{"compound": "TiWO₅(010) surface", "space_group": "Cm", "system": "film thickness 5.7 Å", "method": "hybrid DFT (HSE06)", "EA [eV]": 4.92}
{"compound": "Hf2ZrSnS8", "space_group": "C2/m", "system": "sheet, 2 layers", "method": "DFT (LDA)", "EA [eV]": 5.81}
{"compound": "SrCa₄S₅(010) surface", "space_group": "C2/m", "system": "film thickness 8.1 Å", "method": "hybrid DFT (HSE06)", "EA [eV]": 1.77}
{"compound": "palladium monosulfide(101) surface", "space_group": "P4₂/mmc", "system": "film thickness 12.1 Å", "method": "r2SCAN+rVV10", "EA [eV]": 5.40}
{"compound": "MgPb₃S₂Se₂(101̄0) surface", "space_group": "R3̄m", "system": "film thickness 4.7 Å", "method": "r2SCAN+rVV10", "EA [eV]": 3.11}
{"compound": "Ga₅NPAs₃(100) surface", "space_group": "Imm2", "system": "film thickness 7.6 Å", "method": "DFT (PBEsol)", "EA [eV]": 4.61}
{"compound": "YInGaN₃", "system": "(100)-cut slab, ~11 Å thick, indexed on the ordered crystal's axes", "method": "DFT (PBEsol)", "EA [eV]": 4.50}
{"compound": "Ni₂PtF₈(001) surface", "space_group": "C2/m", "system": "film thickness 4.2 Å", "method": "DFT (PBEsol)", "remark": "not the ground state", "EA [eV]": 5.86}
{"compound": "Li2ZrF6", "space_group": "P-31m", "system": "(10-11) surface, 12.6 Å film", "method": "r2SCAN+SOC", "EA [eV]": 3.11}
{"compound": "CdZn₂Se₃", "system": "Zn(Cd)⁰ center in a sheet, 36 atoms per supercell", "method": "EV93", "EA [eV]": 3.31}
{"compound": "BaIrSbO₆(112̄0) surface", "space_group": "P312", "system": "film thickness 8.0 Å", "method": "DFT (PBEsol)", "EA [eV]": 5.41}
{"compound": "Hg₂Zn₃S₄Se(100) surface", "space_group": "I4̄m2", "system": "film thickness 7.9 Å", "method": "DFT (PBEsol)", "EA [eV]": 4.39}
{"compound": "MgCdSSe", "space_group": "P3m1", "system": "(11-20) surface, 6.3 Å film", "method": "DFT (PBEsol)", "EA [eV]": 3.74}
{"compound": "LiLa2SbO6", "space_group": "P21/c", "system": "(010) surface, 5.7 Å film", "method": "optPBE-vdW", "EA [eV]": 3.21}
{"compound": "Bi₂InO₄F(010) surface", "space_group": "C2/m", "system": "film thickness 6.8 Å", "method": "DFT (r2SCAN)", "EA [eV]": 3.73}
{"compound": "GeSi₂(010) surface", "space_group": "P2₁/m", "system": "7.8 Å thick hydrogen-passivated film", "method": "DFT (r2SCAN)", "EA [eV]": 3.32}